According to CCSD(T)//ωB97X-D3(BJ), the insertion reaction Ta(CH3)3Cl2 + SiF2 → Ta(SiF2CH3)(CH3)2Cl2 in the gas phase (remark: the same calculation in ωB97M-V missed its lab check on transition metals' reaction enthalpies) has a ΔH of reaction at 298 K of -140.1 kJ mol⁻¹.

At the DD-r2SCAN level, the titanium-nitrogen pair (Ti_Hf–N_i) in monoclinic HfO2 [#14] (net magnetization 0 μB (q = +3), 1 μB (q = +2), metastable geometry for q = +3) (remark: the host also self-traps holes; such values missed their lab check) shows an E_em^vert (h⁺ capture, initial q = +2) of 0.14 eV and an E_opt (vertical), hole photoionization to the valence band from charge +3 of 3.04 eV.

According to RPBE//rev-vdW-DF2, the reaction Rh(EtCp)(CO)2* + H* → Rh(CO)2* + EtCpH* on Rh(111) precovered with 10.2 H per nm² (1.57 nm² cell, EtCpH: 1-ethylcyclopentadiene) (remark: the barrier may be too high, as the path starts above the reactants' lowest state) has an E_TS − E_IS, with the reactants adsorbed separately as the initial state of 2.23 eV.

According to B3LYP-D4/C-PCM, the Si etch reaction in which HF2⁻(aq) accompanied by NH4⁺(aq) cleaves the Si-Si bond of the model cluster Si(SiH3)3-SiH3 (with 3 extra waters treated explicitly, 1 mol L⁻¹ preassembled etchant, direct pathway involving no adduct) (remark: this method missed its lab check) has an increase in Gibbs energy at 25 °C across the pair of points setting the barrier in ωB97M-V of 162.6 kJ mol⁻¹.

According to r2SCAN+rVV10//rev-vdW-DF2, the decomposition of adsorbed CCCHCC into adsorbed CCHCC and adsorbed C on Al/Cu-terminated θ-CuAl2(101) (remark: the same calculation in rev-vdW-DF2 missed its lab check; the saddle has no imaginary mode on a rigid slab; the barrier may be too low, as DFT didn't follow the whole path) has an energy barrier for the surface reaction from the adsorbed initial state of 1.88 eV.

At the PBEsol on rescaled r2SCAN geometries level, a single C atom inserted into amorphous WN (single model cell, deepest site, distances to W of 2.04, 2.11, 2.17, 2.23, 2.25, 2.31 Å, excluding zero-point vibrations) (remark: not checked against measurements; a cell of the glass isn't fully settled; a most stable site has a host atom moved to another place, and a lower one may have been missed; a learned potential made the glass) shows an E_s at the most stable site per atom (diamond reference) of -0.17 eV.

At the DFT-r2SCAN level, an O atom (bonded to 4 Zn; 3.33 Å from the defect) at an O vacancy with one H 2.6 Å away (charge +1; as H on metal; the missing O was bonded to 1 In and 3 Zn; the metals nearest to the vacant site are Zn at 2.4 Å, Zn at 2.6 Å, Zn at 2.7 Å, In at 2.9 Å and Zn at 3.1 Å) in amorphous indium-zinc oxide (1:5 In:Zn) (remark: not checked against measurements; a learned potential made the glass; includes a lasting rearrangement of the glass; without the cell's charged background, about 0.2 eV higher per unit of positive charge; with the core hole its sign may differ) shows an initial-state oxygen 1s core-electron binding energy minus its mean value in the film without defects of 0.91 eV and an O 1s BE shift (initial state only, same atom, defective minus pristine) of 0.36 eV.

According to harmonic transition-state theory on r2SCAN+rVV10//rev-vdW-DF2, the reaction cyclo[CH(SiI)CHCHCHCH]* → cyclo[CH(Si)CHCHCHCH]* + I* on Si/Ti-terminated C54-TiSi2(131) (axes a < b < c) (remark: the same calculation in rev-vdW-DF2 missed its lab check on barriers) has a 200 °C forward rate constant, log10(k/s⁻¹) of 8.2, a 300 °C forward rate constant, log10(k/s⁻¹) of 8.9, a 400 °C forward rate constant, log10(k/s⁻¹) of 9.4 and a lg(k_rev/s⁻¹) at 300 °C, site-normalised, unit coverages of 0.4.